With DD-PBE0 on HSE06 geometries, we obtain for Zn on Si's site next to a vacancy of Si in diamond cubic Si (space group Fd-3m) (charge -2, spin 1, about C3v symmetry, nucleus: Si with 3 Si at 2.37 Å, with the most spin, mean of 3 alike) (remark: the isotropic part lacks core polarization) an isotropic ²⁹Si hyperfine coupling a of -215 MHz and an axial ²⁹Si hyperfine coupling b (A∥ = a + 2b) of -15.8 MHz. Calculations on the Al$_{Si}$–V$_{C}$ complex in 4H-silicon carbide (4H polytype, charge 0, spin 1/2, on the hexagonal site of C and the quasi-cubic site of Si, about Cs symmetry, nucleus: Si with 3 C at 1.87 to 1.90 Å, 3.22 Å from the atom with the most spin, mean of 2 alike) with HSE06 hybrid DFT (remark: the isotropic part lacks core polarization) yield an isotropic ²⁹Si hyperfine coupling a of -67.7 MHz and an axial ²⁹Si hyperfine coupling b (A∥ = a + 2b) of -10.1 MHz. Calculations on a Ta$_{i}$ center in beta-silicon nitride (charge -2, spin 1/2, about C1 symmetry, nucleus: Si with 4 N at 1.80 to 1.95 Å and 1 Ta at 2.46 Å, 2.46 Å from the atom with the most spin) with DD-PBE0 on HSE06 geometries (remark: a lower, rearranged state exists; the isotropic part lacks core polarization) yield an isotropic ²⁹Si hyperfine coupling a of 30.7 MHz and an axial ²⁹Si hyperfine coupling b (A∥ = a + 2b) of 1.21 MHz. With PBEsol on HSE06 geometries, we obtain for a C$_{O}$ center in low quartz (silicon dioxide) (charge 0, spin 1, about C1 symmetry, nucleus: Si with 3 O at 1.61 to 1.62 Å and 1 C at 1.79 Å, 1.79 Å from the atom with the most spin, the higher in isotropic coupling's size of 2 such) (remark: the isotropic part lacks core polarization) an isotropic ²⁹Si hyperfine coupling a of 26.4 MHz and an axial ²⁹Si hyperfine coupling b (A∥ = a + 2b) of 1.64 MHz.